{"compound": "InZrY", "space_group": "P6₃/mmc, no. 194", "method": "PBEsol", "bulk modulus B [GPa]": 79}